Computed values

Task: estimate the DFT-PBEsol result for Ba3PbNb2O9 (space group P63/mmc) (+1% biaxial strain in the (0001) plane).
Answer: lattice strain perpendicular to the (0001) planes -0.785 %

Q: What does DFT-PBE give for hexagonal molybdenum cobalt nickel phosphide (Mo2CoNiP2) (space group P-62m) ((0001) in-plane biaxial strain of -0.5%)?
A: The lattice strain perpendicular to the (0001) planes is 0.458 %.

Q: What does rev-vdW-DF2 give for trigonal HfMoS3Te (space group P3m1) ((0001) in-plane biaxial strain of +1%)?
A: The lattice strain perpendicular to the (0001) planes is -0.514 %.

Q: What does rev-vdW-DF2 give for hexagonal AlTiGeN (space group P-6m2) ((0001) in-plane biaxial strain of -1%)?
A: The lattice strain perpendicular to the (0001) planes is 0.527 %.

Task: estimate the DFT-r2SCAN result for trigonal zinc cadmium telluride (ZnCd5Te6) (space group P31m) ((0001) in-plane biaxial strain of -2%).
Answer: lattice strain perpendicular to the (0001) planes 1.522 %

Q: What does DFT-PBEsol give for wurtzite GaN ((0001) in-plane biaxial strain of -0.75%)?
A: The lattice strain perpendicular to the (0001) planes is 0.359 %.

Q: What does DFT-PBEsol give for trigonal indium gallium aluminum antimonide (InGaAl2Sb4) (space group P3m1) ((0001) in-plane biaxial strain of -2%)?
A: The lattice strain perpendicular to the (0001) planes is 0.976 %.

Task: estimate the PBE+D3(BJ) result for trigonal hafnium titanium selenide (HfTi4Se10) (space group P-3m1) ((0001) in-plane biaxial strain of -1.6%).
Answer: lattice strain perpendicular to the (0001) planes 0.754 %

Task: estimate the DFT-PBEsol result for rhombohedral MgZnHg6SeSTe6 (space group R3m) ((0001) in-plane biaxial strain of +0.75%).
Answer: lattice strain perpendicular to the (0001) planes -0.607 %

Q: What does DFT-PBEsol give for rhombohedral InGaNSb (space group R3m) ((0001) in-plane biaxial strain of +2%)?
A: The lattice strain perpendicular to the (0001) planes is -1.227 %.

Task: estimate the r2SCAN+D3(BJ) result for trigonal In4SeS3 (space group P-3m1) ((0001) in-plane biaxial strain of +2%).
Answer: lattice strain perpendicular to the (0001) planes -1.539 %

Q: What does DFT-PBEsol give for Ag5InAsO6 (space group P312) (+1.5% biaxial strain in the (0001) plane)?
A: The lattice strain perpendicular to the (0001) planes is -1.125 %.

Q: What does DFT-PBE give for trigonal Cu6TeSe5 (space group P3m1) ((0001) in-plane biaxial strain of +1%)?
A: The lattice strain perpendicular to the (0001) planes is -0.510 %.

Task: estimate the DFT-PBE result for rhombohedral lead tin oxide (PbSnO2) (space group R3m) ((0001) in-plane biaxial strain of -1.5%).
Answer: lattice strain perpendicular to the (0001) planes 1.581 %

Task: estimate the DFT-PBE result for rhombohedral scandium indium gallium oxide (Sc2InGaO6) (space group R3) ((0001) in-plane biaxial strain of +1.5%).
Answer: lattice strain perpendicular to the (0001) planes -1.311 %

Task: estimate the DFT-PBEsol result for rhombohedral lithium tantalum niobium oxide (Li2TaNbO6) (space group R3) ((0001) in-plane biaxial strain of -1.6%).
Answer: lattice strain perpendicular to the (0001) planes 0.996 %

Task: estimate the DFT-PBE result for MgZnO2 (space group R3m) (+3% biaxial strain in the (0001) plane).
Answer: lattice strain perpendicular to the (0001) planes -1.993 %

Task: estimate the DFT-PBE result for NbWCN (space group P3m1) (+1.5% biaxial strain in the (0001) plane).
Answer: lattice strain perpendicular to the (0001) planes -0.523 %

Task: estimate the DFT-PBEsol result for InBNP (space group P3m1) (-0.8% biaxial strain in the (0001) plane).
Answer: lattice strain perpendicular to the (0001) planes 0.243 %

Q: What does PBE+D3(BJ) give for 3R-MoSe2 ((0001) in-plane biaxial strain of -1%)?
A: The lattice strain perpendicular to the (0001) planes is 0.624 %.

Task: estimate the PBE+D3(BJ) result for hexagonal tungsten molybdenum sulfide (WMoS4) (space group P-6m2) ((0001) in-plane biaxial strain of +2.25%).
Answer: lattice strain perpendicular to the (0001) planes -0.718 %

Task: estimate the DFT-PBE result for TaNbCo4 (space group P-6m2) (+0.8% biaxial strain in the (0001) plane).
Answer: lattice strain perpendicular to the (0001) planes -0.595 %

Q: What does rev-vdW-DF2 give for trigonal GeBi2Sb2Te7 (space group P-3m1) ((0001) in-plane biaxial strain of +0.5%)?
A: The lattice strain perpendicular to the (0001) planes is -0.621 %.

Task: estimate the DFT-PBE result for rhombohedral lutetium bismuth aluminum oxide (LuBiAl2O6) (space group R3) ((0001) in-plane biaxial strain of -2.4%).
Answer: lattice strain perpendicular to the (0001) planes 1.499 %

Q: What does DFT-PBE give for rhombohedral MnCoC2O6 (space group R-3) ((0001) in-plane biaxial strain of -0.75%)?
A: The lattice strain perpendicular to the (0001) planes is 0.731 %.

Task: estimate the DFT-PBE result for hexagonal niobium molybdenum nitride (NbMoN2) (space group P63/mmc) ((0001) in-plane biaxial strain of +1.5%).
Answer: lattice strain perpendicular to the (0001) planes -0.717 %

Task: estimate the DFT-PBEsol result for ilmenite-type ZnSnO3 ((0001) in-plane biaxial strain of +1%).
Answer: lattice strain perpendicular to the (0001) planes -0.925 %

Task: estimate the rev-vdW-DF2 result for Pt3SeS5 (space group P3m1) (+1.5% biaxial strain in the (0001) plane).
Answer: lattice strain perpendicular to the (0001) planes -2.924 %

Task: estimate the DFT-PBE result for RuIr3O8 (space group R-3) (-0.8% biaxial strain in the (0001) plane).
Answer: lattice strain perpendicular to the (0001) planes 0.576 %

Task: estimate the DFT-PBEsol result for rhombohedral Sn3Ge3N8 (space group R-3m) ((0001) in-plane biaxial strain of +0.75%).
Answer: lattice strain perpendicular to the (0001) planes -0.307 %

Task: estimate the DFT-PBEsol result for alarsite (AlAsO4) ((0001) in-plane biaxial strain of +1.5%).
Answer: lattice strain perpendicular to the (0001) planes -0.570 %

Task: estimate the rev-vdW-DF2 result for HfPtSe4 (space group P-3m1) (-1.5% biaxial strain in the (0001) plane).
Answer: lattice strain perpendicular to the (0001) planes 1.426 %